DFT results

1. amorphous InGaZnO4, O vacancy (charge +1; the missing O was bonded to 1 In, 1 Ga and 2 Zn; nearest metals Zn at 1.6 Å, Ga at 1.9 Å, Zn at 2.3 Å, In at 3.0 Å and Ga at 3.2 Å): LAK on r2SCAN geometries (remark: not checked against measurements; a learned potential made the glass; the structure isn't a minimum in HSE06; this form is never the stable one in HSE06) standard deviation of the complete electron paramagnetic resonance line shape from hyperfine coupling to indium, gallium and hydrogen nuclei 47.0 mT, residual In, Ga and H hyperfine-induced ESR width without the dominant nucleus (SD of the full spectrum about its centre) 8.6 mT, spin-density participation ratio normalised to a cell of about 170 atoms 0.048
2. isolated B⁰–Na⁰ atom pair, pair energy minus the sum of the isolated-atom energies, lowest state found: scalar-relativistic LDA (remark: not checked against measurements) interaction potential at an internuclear distance of 0.6 Å 99.71 eV, interaction potential at an internuclear distance of 0.7 Å 58.46 eV, interaction potential at an internuclear distance of 0.8 Å 35.96 eV, interaction potential at an internuclear distance of 0.9 Å 23.26 eV, interaction potential at an internuclear distance of 1 Å 15.78 eV, interaction potential at an internuclear distance of 1.1 Å 11.10 eV